| Compound | Case | Theory | Remark | Surface excess stress parallel to the cell edge of length 4.58 Å (positive values indicate tension) [N/m] | in-plane surface stress normal to the 4.58 Å lattice vector (positive = tensile) [N/m] | Magnitude of the surface shear stress along the 4.58 Å cell edge [N/m] |
|---|---|---|---|---|---|---|
| unsupported (101) slab of rutile TiO2 (space group P42/mnm) containing 6 cation layers | bare | r2SCAN+rVV10 | not checked against measurements | 0.29 | 0.20 | 0.04 |